* FePd2Au in R3m: r2SCAN nearest-neighbour Fe–Pd distance 2.60 Å, nearest-neighbour spacing d(Au–Au) 2.79 Å
* tetragonal Sc₃VRu₄ in P4/mmm, tetragonal: r2SCAN nearest-neighbour V–Ru distance 2.62 Å, nearest-neighbour Sc–Ru distance 2.71 Å
* orthorhombic SnO in Pbcm, orthorhombic: r2SCAN+rVV10 nearest-neighbour Sn–O distance 2.13 Å
* monoclinic Zr₅TiN₆ in C2/m, monoclinic: r2SCAN nearest-neighbour Ti–N distance 2.22 Å, nearest-neighbour Zr–N distance 2.26 Å
* orthorhombic Rb₂SrPu₂O₇ in Aem2, orthorhombic: r2SCAN+U nearest-neighbour Pu–O distance 1.97 Å, nearest-neighbour Sr–O distance 2.61 Å, nearest-neighbour Rb–O distance 2.86 Å
* Sc4Rh2PtGa in R-3m: r2SCAN nearest-neighbour Sc–Pt distance 2.80 Å, nearest-neighbour Sc–Rh distance 2.81 Å, nearest-neighbour Sc–Ga distance 2.84 Å
* monoclinic Zr₈C₄O₃ in C2/m, monoclinic: r2SCAN nearest-neighbour Zr–C distance 2.24 Å, nearest-neighbour Zr–O distance 2.32 Å
* orthorhombic NaBaEuSi₃O₉ in P2₁2₁2₁, orthorhombic: r2SCAN nearest-neighbour Si–O distance 1.59 Å, nearest-neighbour Eu–O distance 2.28 Å, nearest-neighbour Na–O distance 2.33 Å, nearest-neighbour Ba–O distance 2.72 Å
* triclinic LiI₂Br in P1, triclinic: r2SCAN+rVV10 nearest-neighbour Li–Br distance 2.52 Å, nearest-neighbour spacing d(I–I) 2.76 Å
* La2Pd3PtZn4 in P-4m2: r2SCAN nearest-neighbour Pd–Zn distance 2.51 Å, nearest-neighbour Pt–Zn distance 2.53 Å, nearest-neighbour La–Zn distance 3.26 Å
* monoclinic Mg₂Ag₃Ga₄ in C2/m, monoclinic: r2SCAN nearest-neighbour Ag–Ga distance 2.85 Å, nearest-neighbour Mg–Ag distance 2.86 Å
* Au3SiP7 in P21/m: r2SCAN nearest-neighbour spacing d(P–P) 2.18 Å, nearest-neighbour Au–P distance 2.40 Å, nearest-neighbour Si–P distance 2.41 Å
* tetragonal YPd₄In₈ in I4/mmm, tetragonal: r2SCAN nearest-neighbour Pd–In distance 2.80 Å, nearest-neighbour Y–In distance 3.20 Å
* LaCo6Sn6 in P6/mmm: r2SCAN nearest-neighbour Co–Sn distance 2.69 Å, nearest-neighbour spacing d(Sn–Sn) 2.78 Å, nearest-neighbour La–Sn distance 2.98 Å
* monoclinic BiCrI₆ in C2, monoclinic: r2SCAN+U+rVV10 nearest-neighbour Cr–I distance 2.76 Å, nearest-neighbour Bi–I distance 3.06 Å
* Ba2SrSbN in P4/mmm: r2SCAN+rVV10 nearest-neighbour Sr–N distance 2.61 Å, nearest-neighbour Ba–N distance 2.73 Å, nearest-neighbour Ba–Sb distance 3.78 Å
* orthorhombic BaSrPd in Imma, orthorhombic: r2SCAN nearest-neighbour Sr–Pd distance 3.05 Å, nearest-neighbour Ba–Pd distance 3.14 Å
* triclinic In₂SnS₅ in P1, triclinic: r2SCAN+rVV10 nearest-neighbour Sn–S distance 2.35 Å, nearest-neighbour In–S distance 2.37 Å
* triclinic BaAg₂PuCl₈ in P1̄, triclinic: r2SCAN+U nearest-neighbour Ag–Cl distance 2.47 Å, nearest-neighbour Pu–Cl distance 2.60 Å, nearest-neighbour Ba–Cl distance 3.06 Å
* tetragonal MnRh₂Al₃ in P4/mmm, tetragonal: r2SCAN nearest-neighbour Rh–Al distance 2.57 Å, nearest-neighbour Mn–Al distance 2.63 Å
* monoclinic Sr₂InZrO₆ in P2₁/c, monoclinic: r2SCAN nearest-neighbour Zr–O distance 2.08 Å, nearest-neighbour In–O distance 2.14 Å, nearest-neighbour Sr–O distance 2.52 Å
* orthorhombic PrNi₂In in Pmma, orthorhombic: r2SCAN nearest-neighbour spacing d(Ni–Ni) 2.52 Å, nearest-neighbour Ni–In distance 2.63 Å, nearest-neighbour Pr–Ni distance 2.72 Å
* hexagonal La₆NiSb₂ in P6̄2m, hexagonal: r2SCAN+rVV10 nearest-neighbour La–Ni distance 2.93 Å, nearest-neighbour La–Sb distance 3.36 Å
* cubic Co₁₃Ni₁₆ in I4̄3m, cubic: r2SCAN nearest-neighbour spacing d(Co–Co) 2.22 Å, nearest-neighbour Co–Ni distance 2.30 Å, nearest-neighbour spacing d(Ni–Ni) 2.46 Å